First-principles data

DFT-PBEsol predicts that interstitial oxygen atom at the 1/2⟨111⟩ screw dislocation in Ta (Im-3m) (b = 1/2⟨111⟩, ξ ∥ ⟨111⟩, defect repeated periodically every 8.5 Å along the line) (remark: the same calculation in r2SCAN missed its lab check; may be wrong, to judge by measurements) has a binding energy to the dislocation (positive = attractive) of 0.30 eV.
DFT (r2SCAN) gives the N dopant at the O site of amorphous In-Ga-O with cation ratio In:Ga = 3:1 (remark: a learned potential made the glass; not checked against measurements, and a related check on crystals missed; a single hole may be bound too weakly) a transition energy E(+1/0), standard deviation over sites of 0.28 eV, a transition energy E(0/-1), standard deviation over sites of 0.35 eV, a site-to-site spread (1σ) in the (+1/0) defect level position above Ev of 0.28 eV and a site-to-site spread (1σ) in the (0/-1) defect level position above Ev of 0.37 eV.
rev-vdW-DF2 gives the reaction NH3* + Cl* → NH2* + HCl* on Si-terminated NbSi2(10-12) (remark: this method missed its lab check) an ETS − EIS, with the reactants adsorbed separately as the initial state of 1.38 eV.
RPBE//rev-vdW-DF2 gives the reaction CH3N(CH)CH2CH(CH3)O* → CH3N(C)CH2CH(CH3)O* + H* on Ni(111) a reaction barrier measured from the adsorbed reactant of 0.16 eV.
r2SCAN+rVV10 predicts that a full inhibitor layer of butanethiol (bound by BuSH → C4H9S* + ½ H2) on bare Cu(111) (1.48 nm² cell, 6.1 molecules per nm²) has a work function Φ of 2.96 eV.
r2SCAN+rVV10 predicts that N-for-S substitution in a freestanding 1T-phase ZrS2 monolayer (remark: depends on the cell's size; not checked against measurements) has a neutral-defect formation energy versus N2(g) and α-S of 1.77 eV.
optB88-vdW//rev-vdW-DF2 gives the reaction CHC(O)CHCO* → OCCHCO* + CH* on Co(0001) (remark: the same calculation in rev-vdW-DF2 missed its lab check) a reaction barrier measured from the adsorbed reactant of 0.37 eV.
RPBE//r2SCAN+rVV10 gives the ligand transfer O* + CCl4 → O-CCl3* + Cl*, which hands Cl to a top Al atom (originally bonded to 3 O) on bare amorphous Al2O3 (1.11 nm² cell) (remark: not checked against measurements; one patch of a glass that a learned potential made) an adsorption energy E_ads prior to reaction, with negative values for exothermic adsorption of 0.32 eV and an energy of the product relative to the separated reactants of -1.35 eV.
PBE0-D3(BJ)//ωB97X-D3(BJ) predicts that the reaction InClI2(g) + e⁻ → InClI⁺(g) + I(g) + 2e⁻ (remark: not checked against measurements) has a minimum energy thermochemically required for the reaction at 0 K of 10.31 eV.
ωB97M-V//ωB97X-D3(BJ) predicts that gaseous CoO2 (name: cobalt dioxide) (remark: a ground state's spin is unsure; spin-contaminated) has a ΔE_elec(sextet − quartet) of 0.11 eV.
r2SCAN+rVV10 gives the reaction Hf(MeCp)2Me(OMe) → Hf(MeCp)2(OMe)* + Me* (Hf(MeCp)2Me(OMe) = methoxo(methyl)bis(methylcyclopentadienyl)hafnium) on TiN (100), bare (supercell area of 1.16 nm²) (remark: this method missed its lab check on barriers; a higher saddle may lie on the way; crowded by its periodic images) an ETS − EIS, with the adsorbed state as initial state (IS) of 0.64 eV and a TS energy relative to separated reactants of -0.77 eV.
r2SCAN+rVV10 predicts that single Li adatom on free-standing pristine graphene (transition state for permeation through the layer) (remark: the spin state depends on the k-mesh) has a Hirshfeld atomic spin moment, Li of 0.00 Bohr magnetons and a spin moment of the whole cell (N↑ − N↓) of 0 Bohr magnetons.